DFT results

Q: What does RPBE give for interstitial F in Co [P63/mmc] (ferromagnetic, most stable site, F next to 6 Co, F taken from HF with release of H2) (remark: not checked against measurements)?
A: The solution energy without ZPE correction is 4.33 eV and the dissolution energy including zero-point vibrational energy is 4.29 eV.